Simulation summary

compound, system, functional, remark, ¹¹⁵In quadrupolar coupling constant C_Q [MHz], η (EFG)
amorphous InGaZnO4 of low density (5.53 g/cm³), "In atom (bonded to 5 O at 2.07 to 2.19 Å), defect-free, quenched sample 3", r2SCAN meta-GGA, "such values missed their lab check, which had only other elements; a learned potential made the glass", 196, 0.27